{"formula": "clean Ru(0001) vs. amorphous SiO2 with 4.1 OH/nm²", "case": "initial uptake of tricarbonyl(trimethylenemethane)ruthenium after the inhibitor 1,3-dimethylimidazol-2-ylidene (100 Pa; a layer with a one-molecule gap in each cell wherever it stays, which leaves SiO2 with none), precursor at 10 Pa", "xc": "transition-state theory on rev-vdW-DF2//r2SCAN+rVV10 (no better than guessing on published processes)", "remark": "this method missed its lab check on sticking probabilities; first steps on ideal surfaces, not a film's selectivity; one patch of a glass that a learned potential made; the limits are for a further step that takes 1 s or no time; the reference surface relaxed to a lower form; the slab has a lower form; this approach missed its lab check on selectivity; uptake on Ru(0001) is rough; uptake on SiO2 may be too high", "lower limit of log10 of the uptake rate on Ru(0001) over that on SiO2 (250 °C)": -0.4, "lower limit of log10 of the uptake rate on Ru(0001) over that on SiO2 (350 °C)": -0.3, "upper limit of log10 of the uptake rate on Ru(0001) over that on SiO2 (250 °C)": 1.9, "upper limit of log10 of the uptake rate on Ru(0001) over that on SiO2 (350 °C)": 3.7}